PBEsol run on zinc titanium tin oxide (Zn2TiSnO6) (space group R3), uniaxially strained by +0.5% along [0001] finished: energy relative to the unstrained cell = 0.129 meV/atom, uniaxial stress, positive in tension = 0.978 GPa